{"compound": "intermetallic UCoGa", "space_group": "P-62m, no. 189", "method": "BEEF-vdW", "density of states N(E) averaged over approximately E_F ± 0.4 eV [states/eV per atom]": 1.397, "spin polarization around the Fermi energy [%]": 47.44, "highest spin moment of any atom [μB]": 1.652}
{"compound": "MgAg5Zn2", "space_group": "I4/mcm", "method": "DFT (PBEsol)", "density of states N(E) averaged over approximately E_F ± 0.4 eV [states/eV per atom]": 0.262}
{"compound": "ordered TaW0.5Mo0.5S4", "space_group": "P3m1, no. 156", "system": "W_Ta⁰ defect (site 1 of 2), calculated in a cell of 48 atoms", "method": "r2SCAN+SOC", "density of states N(E) averaged over approximately E_F ± 0.4 eV [states/eV per atom]": 0.281}
{"compound": "ordered Zr0.25Ti0.75Zn2", "space_group": "P3m1, no. 156", "method": "hybrid DFT (HSE06)", "density of states N(E) averaged over approximately E_F ± 0.4 eV [states/eV per atom]": 0.341, "spin polarization around the Fermi energy [%]": -8.28, "highest spin moment of any atom [μB]": 1.541}